Calculated properties

SiH2I2 adsorbed on the clean anatase TiO2(101) surface, molecular adsorption, coverage 0.86 nm⁻²; r²SCAN+rVV10 (remark: at best metastable, as a reacted form is lower in r2SCAN+rVV10); shortest bond from adsorbate I to surface Ti 3.27 Å; largest change in I-Si bond length on adsorption 0.014 Å; largest change in Si-H bond length on adsorption -0.003 Å
atomic I adsorbed on Si-terminated C54-TiSi2(111) precovered with 17.6 Ti per nm², 1.36 nm² cell; rev-vdW-DF2 (remark: the program warned about an electronic state); shortest bond from adsorbate I to surface Ti 2.87 Å
SiH2I2/TiSi(210) adsorption system (Si-terminated surface, crystal axes chosen so that b < c < a); rev-vdW-DF2 (remark: some starts fell apart, so it may be short-lived); shortest bond from adsorbate I to surface Ti 2.83 Å; shortest bond from adsorbate Si to surface Ti 2.53 Å; shortest bond from adsorbate Si to surface Si 2.77 Å; shortest bond from adsorbate H to surface Ti 1.83 Å; longest I-Si bond length within the adsorbate 2.78 Å; longest Si-H bond length within the adsorbate 1.66 Å
CH3I(ads) on TiN(100) with N/Ti termination; rev-vdW-DF2; shortest bond from adsorbate I to surface Ti 3.05 Å; C-H bond length within the adsorbate 1.09 Å; C-I bond length within the adsorbate 2.17 Å